Simulation summary

crystal; case; functional; F_restoring on Si at t = 71.06 fs [eV/Å]; F_restoring on Si at t = 90.51 fs [eV/Å]; F_restoring on Si at t = 113 fs [eV/Å]
bare NiSi(010), in the setting Pnma, whose b is the shortest axis; recoil ejection of Si from the surface, kick 25° from the outward normal at a random open azimuth to the Si atom, which has 4 Si-Ni and 1 Si-Si bonds to the surface and lies 0.01 Å below the highest atom, 1.13 nm² cell at 0 K, one trajectory after a recoil of 9.137 eV; r²SCAN molecular dynamics; 1.03; 0.54; 0.23